First-principles data

Within LAK + Boltzmann transport with a constant mean free path, cubic Li$_2$AuTl (#216) (after r2SCAN structural relaxation) (remark: the same calculation in r2SCAN missed its lab check; the lattice has imaginary phonons at 295 K in one or more functionals) is found to have an ordinary R$_H$ at 295 K (low-field limit, negative if electron-like) of 0.588 ×10⁻¹⁰ m³/C. monoclinic P21/c ZrO$_2$ with 6.25% cation-site Gd doping and 1.56% of O sites vacant for charge compensation (-1% biaxial strain relative to the polar phase's (001) plane, lowest-energy orientation for this phase, one Zr$_{30}$Gd$_2$O$_{63}$ SQS cell) was studied in DFT (LDA) (remark: not checked against measurements), where its pseudocubic short-axis length equals 4.992 angstrom, its second-longest pseudocubic lattice parameter equals 5.164 angstrom and its longest pseudocubic axis equals 5.320 angstrom.